r2SCAN gives decohesion at a (0001) layer of interstitial boron atoms in Ru [P6₃/mmc] (3.95 B atoms/nm² (1 per 4 primitive surface cells), charge-neutral supercell, cleaved between atomic layers 2.13 Å apart) an unrelaxed separation energy at an opening displacement of 0.25 Å of 0.426 J/m^2, an unrelaxed separation energy at an opening displacement of 0.45 Å of 1.098 J/m^2, an unrelaxed separation energy at an opening displacement of 0.59 Å of 1.622 J/m^2, an unrelaxed separation energy at an opening displacement of 0.65 Å of 1.850 J/m^2, an unrelaxed separation energy at an opening displacement of 0.9 Å of 2.752 J/m^2 and an unrelaxed separation energy at an opening displacement of 1.4 Å of 4.131 J/m^2.

rev-vdW-DF2//r2SCAN+rVV10 gives TiCl4 adsorbed on amorphous Al2O3 with 7.2 F per nm² (coverage 0.90 per nm², intact) (remark: not checked against measurements; partly dissociated, with a bond stretched by over 18%; one small patch, and a learned potential made the glass; the surface is metastable, as it has a lower form; a bond of the surface opens) an adsorbate binding energy E_b (more negative = stronger binding) of -1.28 eV.

PBEsol on HSE06 geometries predicts that Ag on Si's site in α-quartz SiO2 [P3221] (charge -2, spin 1/2, about C2 symmetry, nucleus: Si with 4 O at 1.59 to 1.62 Å, 6.23 Å from the atom with the most spin, mean of 2 alike) (remark: the isotropic part lacks core polarization) has a ²⁹Si Fermi contact term of -1.59 MHz and a b(²⁹Si) (A∥ = a + 2b) of -0.17 MHz.

HSE06-D3(BJ)//r2SCAN+rVV10 gives the reaction C4H12NOSi* + H* → C4H13NOSi at a full inhibitor layer of bis(dimethylamino)dimethylsilane (bound by SiMe2(NMe2)2 + H* → SiC4H12N* + C2H7N; 2.3 per nm²) on hydroxylated m-ZrO₂(1̄11), bridging OH coverage 4.5 nm⁻² (surface cell area 1.33 nm²) (remark: r2SCAN+rVV10 missed its lab check on layers' densities and losses) a kinetic barrier of 0.78 eV, an E_rxn, adsorbed final state of 0.78 eV, a reaction energy to the separated products of 2.71 eV and a desorption energy of the gaseous by-product of 1.92 eV.

ωB97X-D3(BJ) (ωB97X-V for some structures) predicts that the gas-phase proton-transfer reaction WF₆ + HCOOH → W(HCOO)F₅ + HF has an entropy of activation at 298 K and 1 bar (singlet pathway, from separated reactants) of -157.4 J/(mol K) and a zero-point vibrational energy contribution to the enthalpy of activation from separated reactants along the singlet path of 2.6 kJ mol⁻¹.

HSE06 gives a N interstitial (Nᵢ) in ordered Hf₀.₅Zr₀.₅O₂ [Pc] (polar orthorhombic phase, Hf and Zr in alternate (001) planes, charge 0, spin 1/2, about C1 symmetry, nucleus: O with 2 Zr at 2.01 to 2.22 Å and 1 Hf at 2.14 Å, 2.53 Å from the atom with the most spin) (remark: the sign means little, as η is near 1) an electric quadrupole interaction constant eQV_zz/h of O-17 of 1.62 MHz and a η_Q of 0.92.

HSE06 predicts that O interstitial in low-density amorphous InGaZnO₄ (5.24 g/cm³) (at a site where it rests at charge 0 as a peroxide ion, with O bonded to Zn at 1.96 Å, Zn at 2.10 Å, In at 2.23 Å, and O bonded to Zn at 2.01 Å, In at 2.32 Å, Fermi level at the conduction band minimum, against ½O2) (remark: a learned potential made the glass; not checked against measurements, and a related check on crystals missed; one site in one model) has an E^f (q = 0) of 0.86 eV and an E^f (q = -2) of -1.05 eV.

PBEsol gives S diffusing interstitially in zinc-blende Si₀.₅Ge₀.₅ (an ordered alloy, path: the lowest for long-range travel, charge 0) (remark: a rival form or path lies close; not checked against measurements) a lowest eigenvalue of the saddle-point elastic dipole tensor relative to the orientation-averaged ground state (positive for lattice expansion) of -7.9 eV, an intermediate principal component of the activation elastic dipole, saddle point minus orientation-averaged ground state (positive if it expands the crystal) of -2.2 eV and a highest principal value of the activation elastic dipole tensor (saddle point minus orientation-averaged ground state, positive for expansion) of 10.1 eV.

LAK on r2SCAN geometries predicts that an O atom (bonded to 1 In and 2 Ga; 3.09 Å from the defect) at an O vacancy (charge +2; the missing O was bonded to 1 In and 2 Ga; nearest metals Ga at 2.6 Å, In at 2.7 Å, Ga at 3.1 Å, Ga at 3.3 Å and Zn at 3.4 Å) in non-crystalline In–Ga–Zn oxide with [In]:[Ga]:[Zn] = 1:4:1 (remark: such values missed their lab check; a learned potential made the glass; includes a lasting rearrangement of the glass) has a NQCC C_Q for ¹⁷O of 5.78 MHz.

r2SCAN predicts that a Ti–C defect pair (Ti_Si–C_N) in beta-Si₃N₄ (defect charge -1, N site with CN = 3, host d(N–Si) = 1.73–1.74 Å) has a N Bader charge (mean of 3 atoms, 2.3 Å from defect centre) of -2.11 e, a Si Bader charge (mean of 2 atoms, 2.4 Å from defect centre) of 3.02 e, a Bader charge on a single Si atom at 3.0 Å from the defect centre of 3.09 e, a Si Bader charge (mean of 2 atoms, 3.1 Å from defect centre) of 3.09 e, a N Bader charge (mean of 2 atoms, 3.1 Å from defect centre) of -2.32 e and a N Bader charge (mean of 2 atoms, 3.5 Å from defect centre) of -2.32 e.

harmonic transition-state theory on optB88-vdW//rev-vdW-DF2 gives CH₂C(CH)CH₂* → CH₂CCH₂* + CH* on Si-terminated tetragonal WSi₂(112) (remark: the same calculation in rev-vdW-DF2 missed its lab check on barriers; the surface itself rearranges; the barrier may be too low, as DFT didn't follow the whole path) a log10 of the backward rate constant in site⁻¹ s⁻¹ at 300 °C and unit coverages of 1.3.

TASK on r2SCAN geometries gives the F-43m phase of SiGe with N-for-Ge substitution at 6.25% of the Ge positions (doping level 1.5×10²¹ cm⁻³) (ordered alloy phase, neutral dopant superlattice, r2SCAN cell parameters of the undoped host, 3m symmetry at the dopant, SOC excluded) (remark: not checked against measurements; another form is close in energy, and other methods may prefer it) an energy of the lowest minority-spin VBM-derived level relative to the undoped VBM of -0.164 eV, a spectral weight of the lowest VBM-derived level (minority spin) of 54 %, a shift due to doping of the second-lowest minority-spin level arising from the splitting of the valence band maximum (VBM) of -0.068 eV and a VBM spectral weight in the second lowest of its split levels (minority spin) of 24 %.

r2SCAN+rVV10 gives a free-standing (111) slab of polar orthorhombic (Pca21) HfO₂ with 8 cation layers (bare slab, in-plane cell relaxed, areas taken before relaxation, polar axis [001]) (remark: not checked against measurements) an effective co-ordination number of cation layer 7, counting inwards from the face with positive bound polarisation charge of 6.7 and an effective co-ordination number of cation layer 8, counting inwards from the face with positive bound polarisation charge of 5.7.

detailed balance with unit sticking on r2SCAN+rVV10//rev-vdW-DF2 gives a SiO surface species on tetragonal MoSi₂(110) with Mo and Si in the outermost layer (remark: the same calculation in rev-vdW-DF2 missed its lab check on binding energies) a log10 of the rate constant for desorption in s⁻¹ at 200 °C of -11.1, a log10 of the rate constant for desorption in s⁻¹ at 300 °C of -6.3 and a log10 of the rate constant for desorption in s⁻¹ at 400 °C of -2.9.

vdW-DF2 predicts that HfF4 adsorbed on bare θ-TaN(0001), ending in Ta (coverage 1.12 per nm², intact) (remark: the same calculation in r2SCAN+rVV10 missed its lab check; the surface is metastable, as it has a lower form; at best metastable, as a reacted form is lower in r2SCAN+rVV10) has an adsorbate binding energy E_b (more negative = stronger binding) of -1.55 eV.

ωB97M-V//ωB97X-D3(BJ) gives gaseous SiCl2(AsH3) (name: (arsine)dichlorosilicon) a Si 3s AO contribution to the ionized MO (vertical ionization) of 31 %, a Cl 3p AO contribution to the ionized MO (vertical ionization) of 28 %, a Si 3p AO contribution to the ionized MO (vertical ionization) of 26 %, an As 4p AO contribution to the ionized MO (vertical ionization) of 6 % and a root-mean-square (RMS) radius of the orbital from which the electron is removed in vertical ionization of 2.0 angstrom.

r2SCAN+rVV10 predicts that a free-standing (001) film of 6 cation layers cut from anatase (I41/amd) TiO2 (in-plane lattice relaxed, with areas as cut, bare) (remark: not checked against measurements) has a lower principal in-plane strain from the bulk's lattice (positive if tensile) of -8.12 %, a higher principal in-plane strain from the bulk's lattice (positive if tensile) of 1.05 % and an energy gained by relaxing the in-plane lattice of 77.4 meV per cation.

r2SCAN+rVV10//rev-vdW-DF2 predicts that the reaction Pt(MeCp)(CH3)3* → Pt(MeCp)(CH3)2* + CH3* on Si-terminated PtSi(011) (axes b < a < c) precovered with 3.8 N(CH3)2 per nm² (supercell area of 1.58 nm²) (remark: the same calculation in rev-vdW-DF2 missed its lab check on clean surfaces' barriers; it binds differently on the clean surface) has an E_TS(covered) − E_TS(clean), both relative to the gas phase of 0.50 eV.

PBEsol + Boltzmann transport gives the (110) surface of CoSi₂ in the fluorite structure after adsorption of one O atom per simulation cell (periodic surface cell of 120 Å²) (remark: the same calculation in r2SCAN missed its lab check on pure metals; the bare face reconstructs in this cell) a non-specularity 1 − p of electron scattering (0 if specular) of 0.452, a resistivity size-effect coefficient per surface, Δρ × t, thick-film limit, average over current directions of 7.67 μΩ cm nm, a one surface's contribution to (ρ − ρ_0)d in a thick film with current along [11̄0] of 5.66 μΩ cm nm, a one surface's contribution to (ρ − ρ_0)d in a thick film with current along [001] of 9.70 μΩ cm nm, a diffuse-scattering cross-section of a single defect of 17.9 Å² and a defect-induced increase in the resistivity-thickness product, scaled to a defect density of 1 nm⁻² of 3.03 μΩ cm nm.

harmonic transition-state theory on RPBE//rev-vdW-DF2 predicts that the CHCHC(O)CCHC* + O* → CCHC(O)CCHC* + OH* step on the (110) surface of Mo has a log10 of the site-normalized forward rate constant in s⁻¹ at unit coverages, 200 °C of -2.7, a log10 of the site-normalized forward rate constant in s⁻¹ at unit coverages, 300 °C of 0.1, a log10 of the site-normalized forward rate constant in s⁻¹ at unit coverages, 400 °C of 2.0 and a log10 of the backward rate constant in site⁻¹ s⁻¹ at 300 °C and unit coverages of 6.7.

RPBE//rev-vdW-DF2 gives the reaction Sc(N(CH3)2)* → Sc(CH3NCH2)* + H* on Al/Sc-terminated Al3Sc(111) a forward activation barrier from the adsorbed reactant of 0.99 eV.

CCSD(T)//ωB97X-D3(BJ) gives gaseous TiClI (name: chloroiodotitanium) a vertical ionization energy of 8.23 eV.

CCSD(T)//ωB97X-D3(BJ) predicts that the process Hf(O)H₂(g) + e⁻ → HfH₂(g) + O⁺(g) + 2e⁻ (remark: not checked against measurements) has a thermochemical threshold E_th(0 K) of 21.41 eV.

PBEsol on rescaled r2SCAN geometries gives an unsupported (110) film with a thickness of 2.24 nm, made of W [Im3̄m] (at 300 K, for charge transport in the [11̄1̄] direction in a slab of 10 atomic planes) (remark: not checked against measurements) a ballistic conductance per unit width of 30.7 G₀/nm, a specific ballistic conductance G_b/A of 1.07 ×10¹⁵ S/m², a ballistic conductance per unit area relative to bulk of 1.12 and a conductivity ratio σ/σ_bulk assuming equal, constant relaxation times of 0.934.